Calculated properties

2H-AlP, Te_P defect, 12.5% Te by DFT-PBE → computed widest gap near the Fermi level 1.497 eV, computed gap between filled and empty levels 0.000 eV; vs measured: undoped AlP (phase not stated): band gap = 2.5 eV (at 0 or 4 K)
gallium aluminum antimonide (GaAlSb₂) (R3m), Al_Ga⁰ defect, 28-atom cell by rev-vdW-DF2 → computed widest gap near the Fermi level 0.254 eV, computed gap between filled and empty levels 0.254 eV
rutile-type CoF₂ by DFT-PBEsol (remark: doubtful: the gap is so narrow that the bands may be crossed or inverted) → computed band gap 0.05 eV
molybdenum telluride (MoTe₂), v_Mo⁰ defect in a sheet, 36-atom cell, Te-rich by DFT (LDA) → defect formation energy 3.37 eV
Cu3Au-type PdCu₃, (111) face, 6.3 Å film by MACE-MPA-0 (machine-learned potential) → surface energy 1.28 J/m2
CaCO, (100)-cut slab, about 9 Å thick, with Ge for the outermost C by DFT-PBE → density of states within about 0.2 eV of the Fermi level 0.476 states/eV per atom
HgCdSeTe (R3m), (11-20) surface, 4.6 Å film by PBE+D3 (remark: doubtful: it includes the strain energy of another functional's geometry) → surface energy 0.34 J/m2
Al₂PAs (R3m), under +1% of biaxial strain in the (0001) plane ({111} on the underlying cubic axes) by DFT-PBEsol → computed widest gap near the Fermi level 1.323 eV, computed gap between filled and empty levels 1.323 eV